First-principles data

Q: What does r²SCAN+rVV10 give for triclinic C4H10NO5P in P-1, No. 2?
A: The 2p-projected electron count per O site in the occupied bands is 4.7, the occupied O 2p band centre relative to the VBM is -2.86 eV, the 2p-projected electron count per N site in the occupied bands is 4.1 and the occupied N 2p band centre relative to the VBM is -4.40 eV.

Task: estimate the r2SCAN result for KPt5 in P6/mmm.
Answer: total DOS at the Fermi energy calculated with SOC 0.85 per eV per atom and cohesive energy Ec including the spin-orbit interaction 4.54 eV/atom

Task: estimate the r2SCAN result for orthorhombic TiCrAs in Pnma, No. 62.
Answer: Fermi-level density of states 0.24 per eV per atom

Task: estimate the r2SCAN result for monoclinic Cu2Ga3 in C2/c, No. 15.
Answer: mean Bader basin volume V_Bader of Cu 13.4 Å3 and mean Bader basin volume V_Bader of Ga 15.9 Å3

Task: estimate the r²SCAN+rVV10 result for Ba2LaGeS5 in Cmc21.
Answer: elastic constant C11 120 GPa, elastic constant C12 29.1 GPa, elastic constant C13 31.0 GPa, elastic constant C22 58.0 GPa, elastic constant C23 29.7 GPa and elastic constant C33 50.6 GPa

Task: estimate the HSE06 result for triclinic Ag2PdSnF8 in P-1, No. 2.
Answer: theoretical Eg^dir 2.97 eV, theoretical band-gap energy (incl. SOC) 2.95 eV and theoretical Eg^dir (with SOC) 2.95 eV

Task: estimate the r²SCAN+rVV10 shifted to the HSE06 gap result for orthorhombic Cs2Bi2ZnSe5 in Pnma, No. 62.
Answer: refractive index n (λ → ∞) 2.77, high-frequency dielectric constant ε∞ 7.70, n(589 nm) 3.26, birefringence Δn at long wavelengths 0.271, birefringence at 589 nm 0.752 and photon energy hν at the 1 per micron onset of direct absorption 2.15 eV

Q: What does r²SCAN+rVV10 give for monoclinic K5AgBr6 in C2/m, No. 12?
A: The 3p-projected electron count per K site in the occupied bands is 6.0, the occupied K 3p band centre relative to the VBM is -12.26 eV, the 4d-projected electron count per Ag site in the occupied bands is 10, the occupied Ag 4d band centre relative to the VBM is -1.53 eV, the 4p-projected electron count per Br site in the occupied bands is 5.7 and the occupied Br 4p band centre relative to the VBM is -1.46 eV.

Task: estimate the r²SCAN+U+rVV10 result for trigonal Cs3TlMn2Cl9 in P-3m1, No. 164.
Answer: total DOS at the Fermi energy calculated with SOC 0.11 per eV per atom

Q: What does r²SCAN+U give for monoclinic Zn2CrSbO6 in P2_1/m, No. 11?
A: The mh* along [10−1] is 3.7 m₀, the hole effective mass at 2° from [101] is 5.2 m₀ and the hole mass along the b-axis is 5.6 m₀.

Q: What does r2SCAN give for monoclinic AgCrTiS4 in P2, No. 3?
A: The net magnetic moment μ is 0.00 μ_B/atom.

Q: What does r2SCAN give for trigonal LaGaSi in P3m1, No. 156?
A: The bulk resistivity times mean free path along the axis where the product is largest is 38.3 ×10⁻¹⁶ Ω m².

Task: estimate the r2SCAN result for triclinic Au5Ga2Bi2 in P-1, No. 2.
Answer: total DOS at the Fermi energy calculated with SOC 0.42 per eV per atom

Q: What does r²SCAN+rVV10 give for monoclinic KVOBr4 in C2, No. 5?
A: The energy above the convex hull is 15 meV atom⁻¹, the crystal binding energy relative to isolated atoms is 3.59 eV/atom and the mass per unit volume is 3.91 g/cm3.

Q: What does r2SCAN give for monoclinic Ca2YRuO6 in Pc, No. 7?
A: The electric field gradient Vzz at Y is -9.70 ×10²¹ V/m², the Y-site field-gradient asymmetry parameter is 0.89, the electric field gradient Vzz at Ru is -2.81 ×10²¹ V/m², the Ru-site field-gradient asymmetry parameter is 0.43, the magnitude of the Ru quadrupole coupling constant is 31.2 MHz and the highest Ru NQR frequency is 9.05 MHz.

Q: What does r²SCAN+rVV10 give for BaMn2Bi2 in I4/mmm?
A: The electron effective mass in the ab plane is 0.31 m₀ and the electron mass parallel to the c-axis is 0.91 m₀.